Crystal; Case; Method; Remark; log₁₀ of the equilibrium fractional surface coverage of the undissociated molecule at 250 °C, reactions excluded
amorphous HfO2 with 6.7×10¹⁴ OH/cm²; "diethylzinc adsorbed on a full inhibitor layer of aniline (bound by aniline + OH* → C6H6N* + H2O; 4.2 per nm²), supercell area 1.19 nm², p_gas = 10 Pa"; transition-state theory on rev-vdW-DF2//r2SCAN+rVV10; "not checked against measurements; one patch of a glass that a learned potential made; with estimated vibrations"; -9.3